r2SCAN meta-GGA run on amorphous InGaZnO4 quenched at 270 K/ps, O atom (bonded to 1 In, 1 Ga and 1 Zn; to 1 In, 1 Ga and 2 Zn without the defect; 1.70 Å from the defect) at interstitial H (charge +1; as a hydroxyl; nearest metals Zn at 2.3 Å, In at 2.6 Å, Ga at 2.6 Å, Zn at 2.7 Å and In at 3.0 Å) (remark: not checked against measurements; a learned potential made the glass; without the cell's charged background, about 0.2 eV higher per unit of positive charge; with the core hole its sign may differ) finished: O 1s BE shift (initial state only) vs. mean O BE of the defect-free film = 0.06 eV, initial-state O 1s core-level binding energy shift relative to the same atom in the defect-free structure = -0.50 eV